Simulation summary

a free-standing (010) film of 6 cation layers cut from monoclinic (P21/c) HfO2, with 1 × (O replaced by NH) on each face per 26 Å² cell
functional: r²SCAN+rVV10
remark: not checked against measurements
avg. bond length (cation layer no. 1 from the surface, top/bottom avg.): 2.100 Å
avg. bond length (cation layer no. 2 from the surface, top/bottom avg.): 2.130 Å
avg. bond length (cation layer no. 3 from the surface, top/bottom avg.): 2.120 Å

shorted capacitor of polar (Pca21) Hf0.5Zr0.5O2 (001) on Ti-ended TiN(111) and under W(110), 8 cation planes thick, ordered alloy, rock-salt TiN and bcc W strained to fit the film, abrupt single-domain model, polarization counted from cubic fluorite, polarized away from the top interface, at the interface that the polarization points away from
functional: r²SCAN+rVV10
remark: not checked against measurements; the film became distorted at an interface
2D density of O(film)···W(electrode) close contacts: 18.9 per nm²
shortest O(film)–W(electrode) distance: 2.08 Å
average O–W contact length (O in the film, W in the electrode): 2.18 Å
2D density of Zr(film)···W(electrode) close contacts: 13.9 per nm²
shortest Zr(film)–W(electrode) distance: 2.91 Å
average Zr–W contact length (Zr in the film, W in the electrode): 3.37 Å

a-InGaO (In:Ga = 1:2), Ga atom (neighbours O at 1.81, 1.82 and 1.91 Å; nearest metal Ga at 3.18 Å; 1.68 Å from the defect) with the most spin in its sphere at an O vacancy (charge +1; the missing O was bonded to 2 In and 1 Ga; nearest metals Ga at 1.7 Å, In at 2.0 Å, In at 2.3 Å, Ga at 3.4 Å and Ga at 3.4 Å)
functional: LAK on r²SCAN geometries
remark: not checked against measurements; a learned potential made the glass; the isotropic part lacks core polarization; this form is never the stable one in HSE06
⁶⁹Ga isotropic HFC constant: 1324 MHz
principal value of A(⁶⁹Ga) with the smallest magnitude: 1262 MHz
⁶⁹Ga HFC tensor principal value of intermediate magnitude: 1263 MHz
principal ⁶⁹Ga HFCC (largest in magnitude): 1447 MHz

H:Si(110) surface, reaction SnCl2(g) + H* → SnHCl2* (insertion in a surface bond) at a surface Si atom, simulation cell of area 1.25 nm²
functional: r²SCAN+rVV10
remark: not checked against measurements
energy barrier relative to the adsorbed reactants: 1.65 eV
barrier height measured from the separated reactants: 1.07 eV
reverse activation energy: 1.54 eV
maximum cumulative rise in energy from any state to a later one on the reaction profile, net of any dips: 1.65 eV

polar orthorhombic (Pca21) ZrO2 with Ca on 3.12% of the cation sites and compensating vacancies on 1.56% of the O sites, (111) film at 0% biaxial strain, one quasi-random Zr31CaO63 cell, uniform polarization reversal through the tetragonal structure
functional: r²SCAN+rVV10
remark: this method missed its lab check; real films switch at far lower fields
intrinsic coercive field from the maximum slope of the switching path, forward: 8.0 MV/cm
intrinsic coercive field from the maximum slope of the switching path, backward: 6.0 MV/cm

CsCl-structure RuAl(100) (Al-terminated) with one H_ads per cell, in-plane cell area 142 Å²
functional: r2SCAN
average interfacial Al-H bond length (added atoms to substrate): 1.62 Å

AlCl3 + (CH3)2NNH2 → Al(CH3N(CH3)NH)Cl2 + HCl (protonolysis, gas phase)
functional: collision-limit rate theory on r²SCAN-D4//ωB97X-D3(BJ)
remark: the same calculation in ωB97M-V missed its lab check on rates; no saddle was found, and the real rate may be far lower; the pair may be trapped as a complex
log10 of an upper bound on the high-pressure-limit rate coefficient in cm³ molecule⁻¹ s⁻¹ at 100 °C: -14.5
log10 of an upper bound on the high-pressure-limit rate coefficient in cm³ molecule⁻¹ s⁻¹ at 200 °C: -13.7
log10 of an upper bound on the high-pressure-limit rate coefficient in cm³ molecule⁻¹ s⁻¹ at 300 °C: -13.0
log10 of an upper bound on the high-pressure-limit rate coefficient in cm³ molecule⁻¹ s⁻¹ at 400 °C: -12.6

decomposition of chemisorbed or physisorbed CHNH2 to surface-bound CNH2 and H on Al/Ni-terminated NiAl(110)
functional: RPBE//rev-vdW-DF2
remark: not checked against measurements
ΔE_rxn (species adsorbed separately): 0.06 eV